First-principles data

Formula	Space group	Case	Method	Largest spin moment on one atom [μB]
RbCeSe2	R-3m	(11-20) facet, 4.3 Å thick layer	HSE06 hybrid DFT	0.987